{"compound": "Pt4Se3S5", "system": "isolated sheet", "method": "DFT (PBEsol)", "remark": "doubtful: the cell and its end members may not have kept one structure", "energy of mixing from PtS2 and PtSe2 as such sheets [meV/atom]": 4.426}